Computed values

| Formula | Symmetry | Functional | Result |
|---|---|---|---|
| RbAgRuCl₆ | C2 | hybrid DFT (HSE06) | computed Eg 1.42 eV |
| Ce₂Fe₁₂Co₅ | R3̄m | DFT (r2SCAN) | n(Co 3d) per atom summed over filled states 7.8; cobalt 3d band centre (filled states only, Fermi level at zero) -2.67 eV |